First-principles data

According to MACE-MPA-0 (machine-learned potential), Fe5SiAs [P4/mmm, #123] (remark: doubtful: it relaxed to a cell whose proportions differ from the given one's by over 8%; without LO-TO splitting) has an ω_max(Γ) of 323 cm^-1.

At the DFT-r2SCAN level, WAl [P4/mmm, #123] (remark: without LO-TO splitting) shows an ω_max(Γ) of 341 cm^-1.

According to DFT-r2SCAN, ScSb2S4Br [C2/m] (remark: without LO-TO splitting) has an ω_max(Γ) of 311 cm^-1.

According to DFT-r2SCAN, InGa6P7 [Imm2, #44] (biaxial ε_∥ = +0.8%, (001) plane) (remark: without LO-TO splitting) has an ω_max(Γ) of 383 cm^-1.